Compound	Space group	Functional	Remark	Result
WSc$_2$C$_3$	Pbam, no. 55	r2SCAN	-	plasma frequency ω$_p$ 2.68 eV; v$_F$,rms 3.07 ×10⁵ m/s; resistivity–mean free path product (ρλ) 23.3 ×10⁻¹⁶ Ω m²; minimum unscreened plasma frequency 1.80 eV; maximum plasma energy ħω_p 3.21 eV; resistivity scaling figure of merit ρλ for the best axis 17.1 ×10⁻¹⁶ Ω m²
Mg4Pt2Ag3	C2/m	r2SCAN	metallic, and in good metals electrons carry most of the heat	bulk-to-shear modulus ratio 4.37; longitudinal speed of sound 3.73 km/s; S-wave velocity V$_S$ 1.56 km/s; average sound speed v$_{avg}$ 1.77 km/s; θ$_{Debye}$ 206 K; κ$_L$,min 0.58 W/(m·K)
CaAu6Zn2	P6/mmm	r2SCAN	-	Zn NQCC (absolute value) 22.4 MHz; highest zero-field quadrupole resonance frequency of the Zn nuclei 6.73 MHz
InAuLaCa	F$\bar{4}$3m, no. 216	r2SCAN	-	N(E$_F$) including spin-orbit coupling 0.68 per eV per atom
ThSb	Pm-3m	r2SCAN+rVV10	-	size of the spin moment per thorium atom with spin-orbit interaction included 0.33 μB; spin contribution to the total magnetic moment with SOC 0.68 μB per formula unit
TbRu2Si2	I4/mmm, #139	r2SCAN	-	shear modulus G 87.8 GPa; modulus of elasticity 223 GPa; Poisson's ratio (μ) 0.27; density 8.36 g/cm^3; bulk modulus (K) 159 GPa; universal elastic anisotropy index 0.21
Be$_2$RaN$_2$	I4/mcm, no. 140	r2SCAN	-	energy offset between the first and second valence bands 0.02 eV
ordered Sr$_{0.5}$Ca$_{0.5}$Pt	P$\bar{6}$m2, no. 187	r2SCAN	-	average Bader volume of Sr 19.2 Å^3; average Bader volume of Ca 15.0 Å^3; average Bader volume of Pt 34.6 Å^3